Computed values

HfF4(100) with one added HfF4 unit, reaction Hf* + F* + H(Me2amd)(g) → Hf(Me2amd)* + HF(g) (Me2amd = N,N'-dimethylacetamidinate) at the added Hf atom (originally bonded to 6 F), 1.52 nm² cell | ωB97M-V//r2SCAN+rVV10 (remark: not checked against measurements) | reaction energy of the ligand's uptake -0.67 eV
bare α-Al2O3(0001), reaction Al* + Hhfac(g) → Al(hfac)* + H* (on O) at a top Al atom (originally bonded to 3 O), 1.37 nm² cell | rev-vdW-DF2//r2SCAN+rVV10 (remark: not checked against measurements) | reaction energy of the ligand's uptake -2.71 eV
ZrF4(100) in the β phase, reaction ZrBr3* + F* + SiBr4(g) → ZrBr4* + SiFBr3(g) at a top Zr atom (originally bonded to 6 F), 1.54 nm² cell | RPBE//r2SCAN+rVV10 (remark: not checked against measurements; a state may be metastable) | reaction energy of the ligand's uptake 0.74 eV
(01-12) InF3, reaction In(C2H5)* + F* + C2H6(g) → In(C2H5)2* + HF(g) at a top In atom (originally bonded to 6 F), 1.17 nm² cell | ωB97M-V//r2SCAN+rVV10 (remark: not checked against measurements; a state may be metastable) | reaction energy of the ligand's uptake 2.07 eV
ZrF4(-111) in the β phase, reaction Zr* + F* + CH3OH(g) → Zr(OCH3)* + HF(g) at a top Zr atom (originally bonded to 6 F), 1.80 nm² cell | ωB97M-V//r2SCAN+rVV10 (remark: not checked against measurements) | reaction energy of the ligand's uptake 0.08 eV
fluorinated β-Ga2O3(010), with 11.6 F per nm², reaction Ga* + NMe3(g) → Ga(NMe3)* at a top Ga atom (originally bonded to 3 F and 2 O), 1.37 nm² cell | r2SCAN+rVV10 (remark: not checked against measurements; the surface is metastable, as it has a lower form) | reaction energy of the ligand's uptake -1.92 eV
Cl-terminated m-HfO2(-111) (9.2 Cl nm⁻²), reaction Hf(HCOO)2* + Cl* + HCOOH(g) → Hf(HCOO)3* + HCl(g) at a top Hf atom (originally bonded to 4 O and 3 Cl), 1.31 nm² cell | RPBE//r2SCAN+rVV10 (remark: not checked against measurements; includes the strain of a crowded layer; may include a rearrangement of the surface) | reaction energy of the ligand's uptake 0.13 eV
glassy AlF3, reaction Al(acac)2* + F* + Sn(acac)2(g) → Al(acac)3* + SnF(acac)(g) at a top Al atom (originally bonded to 5 F), 1.39 nm² cell | ωB97M-V//r2SCAN+rVV10 (remark: not checked against measurements; a state may be metastable; crowded by its periodic images; one site of one small amorphous model) | reaction energy of the ligand's uptake 0.53 eV
pristine wurtzite ZnO(10-10), reaction ZnCl2* + CH3CN(g) → ZnCl2(CH3CN)* at a top Zn atom (originally bonded to 3 O), 1.34 nm² cell | rev-vdW-DF2//r2SCAN+rVV10 (remark: not checked against measurements; a state may be metastable) | reaction energy of the ligand's uptake -0.77 eV
(010) YF3, reaction Y* + F* + C2H6(g) → Y(C2H5)* + HF(g) at a top Y atom (originally bonded to 8 F), 1.66 nm² cell | rev-vdW-DF2//r2SCAN+rVV10 (remark: not checked against measurements) | reaction energy of the ligand's uptake 2.83 eV
F-covered monoclinic ZrO2(-111), 18.0 F atoms/nm², reaction Zr(OCH3)* + F* + Si(CH3)3(OCH3)(g) → Zr(OCH3)2* + SiF(CH3)3(g) at a top Zr atom (originally bonded to already come out onto the surface, 6.4 Å from its site, and has 6 F), in a rebuilt form of the surface, 1.33 nm² cell | RPBE//r2SCAN+rVV10 (remark: not checked against measurements; includes a rearrangement of the surface; the surface has many rebuilt forms, and lower ones may exist; the surface is metastable, as it has a lower form) | reaction energy of the ligand's uptake -0.05 eV